DFT results

r2SCAN+rVV10 gives the reaction OH* + aniline → NHPh* + H2O on hydroxylated hexagonal La2O3(0001), with 10.0 OH per nm² (1.20 nm² cell) (remark: the slab has a lower form; the surface has many forms, and lower ones may exist) a length of the new La-N bond in the product of 2.80 Å.